Simulation summary

RPBE//r2SCAN+rVV10 gives the reaction SiHCl3(g) → SiCl3* + H* (dissociative adsorption) at the two atoms of one dimer (bare Ge and bare Ge) on clean Ge(001)-(2×1) surface (surface cell area 2.56 nm²) (remark: r2SCAN+rVV10 missed its lab check on barriers) a surface reaction barrier from the adsorbed reactant, E_act of 0.40 eV, an apparent activation energy (TS relative to the separated reactants) of 0.79 eV, an E_a,rev of 1.51 eV and a max(E_j − E_i) over all states i and later states j of the reaction path of 0.79 eV.
HSE06-D3(BJ)//r2SCAN+rVV10 with a ωB97M-V cluster correction predicts that the reaction SiCl4(g) → SiCl3* + Cl* (dissociative adsorption) at the two atoms of one dimer (bare Si and bare Si) on otherwise Cl-terminated Si(001)-(2×1) (2.36 nm² surface cell) (remark: r2SCAN+rVV10 missed its lab check on barriers) has an E(TS) − E(adsorbed reactants) of 0.71 eV, a ΔE‡ relative to separated reactants of 0.08 eV, an E_a,rev of 2.27 eV and an overall barrier E_b (biggest climb from any state to a downstream state in the energy diagram) of 0.71 eV.
ωB97M-V//r2SCAN+rVV10 predicts that the reaction Ru(C6H6)(chd·H)* + H2 → RuH(C6H6)* + chd·H2 on amorphous Si3N4 with 4.3 NH2 and 4.3 NH per nm², carrying the product of N-H* + Ru(C6H6)(chd) → N-Ru(C6H6)(chd·H)* (1.16 nm² surface unit cell) (remark: not checked against measurements; a lower path may exist; a spin crossing wasn't calculated; its edge-sharing tetrahedra may be unusually reactive; one patch of a glass that a learned potential made; the precursor's own reaction is doubtful; the slab has a lower form) has an E_TS − E_IS, with the adsorbed state as initial state (IS) of 0.47 eV and an apparent barrier (transition state vs. separated reactants) of 0.34 eV.
HSE06-D3(BJ)//r2SCAN+rVV10 gives the reaction AcOH → OAc* + H* (by O-H scission, opening one of the surface's Si-O bonds; AcOH = acetic acid) on a-SiO2 (4.1 OH/nm²) (1.45 nm² surface unit cell) (remark: r2SCAN+rVV10 missed its lab check on barriers; a lower path may exist; one patch of a glass that a learned potential made; the slab has a lower form) an E_TS − E_IS, with the adsorbed state as initial state (IS) of 1.57 eV and an apparent barrier (transition state vs. separated reactants) of 0.46 eV.
HSE06-D3(BJ)//r2SCAN+rVV10 gives the reaction (O)2GaMe* + H2O → (O)2Ga(OH)* + CH4 (co-reactant's ligand exchange; following O-H* + GaMe3 → O-GaMe2* + CH4 and then O-H* + O-GaMe2* → (O)2GaMe* + CH4; the grafted Ga is bonded to two O and two OH of the surface) on hydroxyl-covered β-Ga2O3(010) surface bearing 5.8 terminal and 5.8 bridging OH groups nm⁻² (surface cell area 1.37 nm²) (remark: r2SCAN+rVV10 missed its lab check on barriers; a higher saddle may lie on the way; a lower path may exist; the barrier may be largely the molecule's release from another site) a surface reaction barrier from the adsorbed reactant, E_act of 1.56 eV, an apparent activation energy (TS relative to the separated reactants) of 0.51 eV and an activation energy of the reverse reaction starting from the adsorbed products of 1.13 eV.
r2SCAN on r2SCAN+rVV10 geometries predicts that the reaction Si-C + NH3 → Si-NH2 + H-C of one molecule with one Si-C bond in a-SiOC (9 at.% C, H-free, Si42C10O64 supercell) (averaged over 3 representative bonds) (remark: barely checked against measurements; the glass is a bond-switching model; probably about 0.2 eV too low, to judge by coupled cluster on molecules; includes the molecule's move from another atom, where it may react more easily) has an E_act with respect to the molecule's most favorable state next to the bond of 2.60 eV.
rev-vdW-DF2//r2SCAN+rVV10 gives the reaction WF5* → WF4* + F* (further dissociation; following WF6 → WF5* + F*; the grafted W is bonded to four Mo of the surface) on bare Mo(110) facet (surface cell area 1.12 nm²) (remark: not checked against measurements) a ΔE‡ of 0.13 eV and an E_a,rev of 0.76 eV.
r2SCAN+rVV10 predicts that the reaction O-H* + Si3H8 → O-SiH2(SiH3)* + SiH4 on a-Al2O3 (7.2 OH/nm²) (1.11 nm² surface unit cell) (remark: this method missed its lab check on barriers; a higher saddle may lie on the way; includes a surface proton's move; one patch of a glass that a learned potential made; other bonds change too; the slab has a lower form) has an E_TS − E_IS, with the adsorbed state as initial state (IS) of 1.06 eV.
rev-vdW-DF2//r2SCAN+rVV10 gives the reaction PH3(g) → PH2* + H* (dissociative adsorption; PH2 goes to the Si atom and H to the Ge atom) at the two atoms of one dimer (bare Si and bare Ge) on clean Si0.75Ge0.25(001)-2×1, strained to the lattice of Si (−1.0%) (2.36 nm² cell) (remark: r2SCAN+rVV10 missed its lab check on barriers; one random arrangement of the alloy) a surface reaction barrier from the adsorbed reactant, E_act of 0.88 eV, an apparent activation energy (TS relative to the separated reactants) of -0.23 eV and an E_a,rev of 1.35 eV.
HSE06-D3(BJ)//r2SCAN+rVV10 predicts that the etch step (*N)2(*NH)GaCl → the surface without it + GaCl(g) (GaCl leaving; once the site has reacted with 1 HCl) on clean GaN(10-10) (0.99 nm² supercell) (remark: not checked against measurements; a higher saddle may lie on the way; a spin crossing wasn't calculated; it's only for a move to another site; the saddle covers only part of the step; the saddle may be that of another motion) has an E_act of 3.78 eV, a reverse barrier height measured from the adsorbed product state of 0.12 eV and an effective barrier (largest energy rise from an earlier to a later state along the pathway, including desorption) of 7.21 eV.
HSE06-D3(BJ)//r2SCAN+rVV10 predicts that the reaction N-H* + Hf(NMe2)4 → N-Hf(NMe2)3* + HNMe2 (Hf(NMe2)4 = tetrakis(dimethylamido)hafnium) on a-Si2N2O with NH2, OH and NH surface densities of 1.7, 3.4 and 3.4 nm⁻² (1.18 nm² surface unit cell) (remark: r2SCAN+rVV10 missed its lab check on barriers; crowded by its periodic images; its edge-sharing tetrahedra may be unusually reactive; one patch of a glass that a learned potential made; the adsorbed molecule has a nearly broken bond; the saddle may be that of another motion; the slab has a lower form) has an E_TS − E_IS, with the adsorbed state as initial state (IS) of 0.35 eV.
ωB97M-V//r2SCAN+rVV10 with a CCSD(T) cluster correction predicts that the reaction Ge2H5* → GeH* + GeH4(g) (elimination from an adsorbed fragment; the group's GeH3 leaves with one of its own H atoms) at the two atoms of one dimer (Ge-Ge2H5 and Ge-H) on otherwise H-terminated Si(001)-(2×1) (surface cell area 2.36 nm²) (remark: not checked against measurements; the saddle covers only part of the step) has a forward barrier from the beginning of the reaction path of 1.64 eV, a reverse reaction barrier measured from an intermediate of 0.22 eV and an overall reaction barrier, maximum energy rise from any state to a subsequent state, including product desorption of 1.74 eV.
RPBE//r2SCAN+rVV10 predicts that the ligand transfer F* + SiCl2(CH3)2 → Cl* + SiFCl(CH3)2, which hands Cl to a top Al atom (originally bonded to 4 F and 2 O) on amorphous AlOF (a-AlOF) (surface unit cell of 1.39 nm²) (remark: r2SCAN+rVV10 missed its lab check on barriers; a higher saddle may lie on the way; one site of one small amorphous model; the barrier may be largely the molecule's release from another site; the starting site has a lower form) has a forward activation barrier starting from the adsorbed reactant of 1.62 eV, an energy of the transition state relative to the isolated reactants of 1.74 eV, an E_a,rev (from the adsorbed products) of 1.86 eV and an overall activation energy with desorption included, taken as the largest climb from any state to a later one of 1.74 eV.
HSE06-D3(BJ)//r2SCAN+rVV10 gives the reaction O-H* + RuCpEt(CO)2 → O-Ru(C5H5)(CO)2* + C2H6 (RuCpEt(CO)2 = dicarbonyl(cyclopentadienyl)(ethyl)ruthenium) on a-HfO2 (6.7 OH/nm²) (1.19 nm² surface unit cell) (remark: r2SCAN+rVV10 missed its lab check on barriers; one patch of a glass that a learned potential made) an E_TS − E_IS, with the adsorbed state as initial state (IS) of 1.89 eV and an apparent barrier (transition state vs. separated reactants) of 0.62 eV.
RPBE//r2SCAN+rVV10 predicts that the etch step *RuOF + *F → RuOF2(g) (the Ru is an adatom, and takes F from the terrace) on Ru(0001) with 1.0 F per nm² on its terrace (1.01 nm² cell) (remark: not checked against measurements; its electronic state is in doubt) has a kinetic barrier of 0.49 eV.
r2SCAN+rVV10 predicts that the etch step *Al + *Cl → AlCl(g) (the Al is an adatom, and takes Cl from the terrace) on RuAl(110) with 1.0 Cl per nm² on its terrace (1.00 nm² cell) (remark: not checked against measurements; r2SCAN+rVV10's magnetism here may be an artefact) has a kinetic barrier of 0.47 eV, an E_a,rev (from the adsorbed products) of 0.76 eV and an overall activation energy with desorption included, taken as the largest climb from any state to a later one of 3.49 eV.
HSE06-D3(BJ)//r2SCAN+rVV10 predicts that the etch step *Ti + *OH + HF(g) + H2O(g) → *Ti-F + H2O(g) + H2O(g) (HF turning OH into H2O, with H2O as the proton's relay) on hydroxylated (001) surface of anatase TiO2 with 4.7 terminal OH per nm² (surface unit cell of 1.28 nm²) (remark: not checked against measurements) has a forward activation barrier starting from the adsorbed reactant of 0.66 eV and an energy of the transition state relative to the isolated reactants of -0.80 eV.
optB88-vdW//r2SCAN+rVV10 predicts that the reaction O-H* + Hf(MeCp)2Me2 → O-Hf(MeCp)2Me* + CH4 (Hf(MeCp)2Me2 = dimethylbis(methylcyclopentadienyl)hafnium) on native oxide of tungsten, modeled as amorphous WO3 with 4.1 OH per nm² (1.46 nm² surface unit cell) (remark: r2SCAN+rVV10 missed its lab check on barriers; one patch of a glass that a learned potential made) has an E_TS − E_IS, with the adsorbed state as initial state (IS) of 0.31 eV and an apparent barrier (transition state vs. separated reactants) of -0.87 eV.
r2SCAN+rVV10 gives the reaction MoO2Cl* + H2 → (MoO2Cl·H2)* (with its H-H bond parted) on TiN(111), with a full layer of O in the places of the next N, and H on one O in three, carrying the product of O-H* + MoO2Cl2 → O-MoO2Cl* + HCl (0.93 nm² surface unit cell) (remark: not checked against measurements; includes a surface proton's move; other bonds change too) an E_TS − E_IS, with the adsorbed state as initial state (IS) of 1.89 eV.
rev-vdW-DF2//r2SCAN+rVV10 predicts that the reaction PH2C(CH3)3(g) → PHC(CH3)3* + H* (dissociative adsorption; PHC(CH3)3 goes to the In atom and H to the P atom) at the two atoms of one dimer (bare In and bare P) on adsorbate-free InP(001) in the 2×4 mixed-dimer structure (surface cell area 2.77 nm²) (remark: r2SCAN+rVV10 missed its lab check on barriers) has a surface reaction barrier from the adsorbed reactant, E_act of 1.09 eV, an apparent activation energy (TS relative to the separated reactants) of 0.23 eV and an E_a,rev of 0.95 eV.
HSE06-D3(BJ)//r2SCAN+rVV10 gives the ligand transfer F* + Al(CH3)3 → CH3* + AlF(CH3)2, which hands CH3 to the added Zr atom (originally bonded to 6 F) on β-ZrF4(100) with one added ZrF4 unit (1.54 nm² cell) (remark: r2SCAN+rVV10 missed its lab check on barriers; a lower path may exist) a forward activation barrier starting from the adsorbed reactant of 0.60 eV, an energy of the transition state relative to the isolated reactants of -0.67 eV and an E_a,rev (from the adsorbed products) of 0.91 eV.
rev-vdW-DF2//r2SCAN+rVV10 predicts that the reaction P (second layer) + Si (top layer) → P (top layer) + Si (second layer) (direct exchange between the top two layers; the two bonded atoms swap places directly, with no adatom or vacancy to help) on clean Si(001)-2×1, strained by −3.0% in its plane (2.22 nm² cell) (remark: not checked against measurements) has a ΔE‡ of 1.10 eV and an E_a,rev of 1.67 eV.
r2SCAN on r2SCAN+rVV10 geometries predicts that the reaction Si-N + H2O → Si-OH + H-N of one molecule with one Si-N bond in amorphous SiBCN with 8% H (modelled as Si28B24N54C8H10) (at the bond with the lowest transition state found) (remark: barely checked against measurements; the glass is a bond-switching model; this glass's gap and easiest reactions may be those of defects; probably about 0.2 eV too low, to judge by coupled cluster on molecules; the molecule may have easier ways to react) has an E_act with respect to the molecule's most favorable state next to the bond of 0.22 eV.
r2SCAN on r2SCAN+rVV10 geometries predicts that the reaction Y-O + H2O → Y-OH + H-O of one molecule with one Y-O bond in Y2Si2O7 in non-crystalline form (one typical site with d(Y–O) = 2.37 Å, CN(attacked Y) = 7 O, CN(leaving O) = 1 Si + 2 Y, angles at O = 87° and 129° to this bond) (remark: barely checked against measurements; a learned potential made the glass; other bonds change too; probably about 0.2 eV too low, to judge by coupled cluster on molecules; the search is unsure in glasses with a metal; next to no barrier is left with zero-point energy; the attacked bond doesn't fully break) has an E_act with respect to the molecule's most favorable state next to the bond of 0.05 eV.